Calculated properties

HSE06 gives an O vacancy in amorphous In-La oxide (In:La = 5:1) (mean over 6 sites with 3 In + 1 La around the O site) (remark: a learned potential made the glass; probably too shallow; leaves out levels buried in the valence band; some of its traps are shallow in r2SCAN, and may ionise in a larger cell) an occupied defect-state KS energy minus CBM energy, charge 0 of -1.01 eV.
r2SCAN gives oxygen vacancy in 3:1:2 amorphous In-Sn-Zn oxide (In:Sn:Zn cation ratio) (site-averaged value) (remark: a learned potential made the glass; probably too shallow; leaves out levels buried in the valence band, so may be too shallow; some of its traps are shallow in r2SCAN, and may ionise in a larger cell) an occupied defect-state KS energy minus CBM energy, charge 0 of -0.37 eV.
HISS predicts that missing oxygen atom in amorphous In-Ta oxide with an In-to-Ta atomic ratio of 5:1 (site-averaged value) (remark: a learned potential made the glass; leaves out levels buried in the valence band, so may be too shallow; some of its traps are shallow in r2SCAN, and may ionise in a larger cell) has an occupied defect-state KS energy minus CBM energy, charge 0 of -1.72 eV.
HSE06 gives an O vacancy holding one H in amorphous In-W oxide (In:W = 5:1) (mean over 3 sites with 2 In around the site) (remark: a learned potential made the glass; not checked against measurements; leaves out levels buried in the valence band; some of its traps are shallow in r2SCAN, and may ionise in a larger cell) an occupied defect-state KS energy minus CBM energy, charge -1 of -1.18 eV.
HSE06 gives an O vacancy holding one H in amorphous In-Hf oxide (In:Hf = 5:1) (mean over sites) (remark: a learned potential made the glass; not checked against measurements; leaves out levels buried in the valence band, so may be too shallow; some of its traps are shallow in r2SCAN, and may ionise in a larger cell) an occupied defect-state KS energy minus CBM energy, charge -1 of -0.71 eV.
r2SCAN gives a single H substituting for one O in amorphous In–W oxide of composition In:W = 14:1 (site-averaged value) (remark: a learned potential made the glass; not checked against measurements; leaves out levels buried in the valence band, so may be too shallow; some of its traps are shallow in r2SCAN, and may ionise in a larger cell) an occupied defect-state KS energy minus CBM energy, charge -1 of -0.08 eV.